With optB88-vdW, we obtain for TaNb2WS2O6 in Cm, no. 8 (remark: doubtful: it includes the strain energy of another functional's geometry) a ΔE_mix vs. Imm2 TaNb2WS8 and Imm2 TaNb2WO8 of 16.12 meV per atom.